Gd5 In1 in P4/mmm; HISS (remark: doubtful: it relaxed to a cell whose proportions differ from the given one's by over 8%); net moment 6.74 μB/atom
F6 Ni1 Pt1 in R3̄, +1.5% biaxial strain in the (10-10) plane, other dimensions held; DFT-r2SCAN; net moment 0.25 μB/atom; vs measured: unstrained F6 Ni1 Pt1 (LiSbF6 type, R-3): saturation moment per atom = 0.136 μB (4.2 K, magnetization vs 1/H)
Ga1 Ni2 Pd1 in P4/mmm, +1.6% biaxial strain in the (110) plane, other dimensions held; AM05; net moment 0.19 μB/atom
Co1 Mn1 in Pm3̄m, +3.6% biaxial strain in the (110) plane; r²SCAN+SOC; net moment 2.06 μB/atom
Cr1 Fe1 Mn2 Zr2 in C2/m; PBEsol+SOC (remark: doubtful); net moment 0.54 μB/atom
Fe2 Ni1 W1 in P4/mmm; DFT-r2SCAN; net moment 0.51 μB/atom
Al1 C1 Co2 Fe1 in P4/mmm, +2% biaxial strain in the (100) plane, other dimensions held; DFT-r2SCAN; net moment 0.83 μB/atom
Ag1 Eu1 F1 Te1 in P4/nmm; DFT-r2SCAN; net moment 1.75 μB/atom
Ni1 P1 Se3 in C2/m; DFT (LDA) (remark: not the ground state); net moment 0.11 μB/atom
Cu2 Mg1 Te4 V1 in I4̄2m, on the lattice of MgCu2SnTe4; r²SCAN+rVV10; net moment 0.13 μB/atom
Co3 Fe1 Pt2 in P2/m; DFT (LDA); net moment 1.37 μB/atom
Bi3 Mn4 Rh4 Sb1 in P4̄3m; DFT-HSE06; net moment 1.38 μB/atom
Mn3HgTe4 in R3m; r²SCAN+rVV10 (remark: not the ground state); net moment 1.88 μB/atom
ZnSm2Y in P4mm, on the lattice of MgSm2Y; DFT-PBEsol; net moment 3.36 μB/atom
Ni3Co2Cu in P-3m1, on the lattice of Ti3Co2Cu; DFT-PBEsol; net moment 0.93 μB/atom
HfTi2Ag3 in P4/mmm, on the lattice of HfTi2Zn3; DFT (LDA); net moment 0.12 μB/atom
Fe2 O9 Pb1 Sr3 in P3̄m1; vdW-DF2; net moment 0.49 μB/atom
Mn2 Ni9 Sn1 in P3̄m1; WC; net moment 0.83 μB/atom
Ba3Mn2S6 in I4/mmm; optPBE-vdW; net moment 0.74 μB/atom
Ag3 Ni3 O4 in R3̄m; PBEsol+SOC; net moment 0.11 μB/atom
Cu2 O4 Si1 in I4̄2d, +1.6% biaxial strain in the (001) plane; r²SCAN+D4; net moment 0.29 μB/atom
Ag2 Co1 Cu1 in P4/mmm; DFT-HSE06; net moment 0.58 μB/atom
Ag1 Cu1 O4 V2 in P6̄m2; optB86b-vdW; net moment 0.12 μB/atom
L12 MnNi3 in Pm-3m, +2% uniaxial strain along [110], other dimensions held; DFT-r2SCAN; net moment 1.40 μB/atom; vs measured: unstrained MnNi3 (Cu3Au type, Pm-3m): saturation moment per atom = 1.1 μB (0 K, ordered state)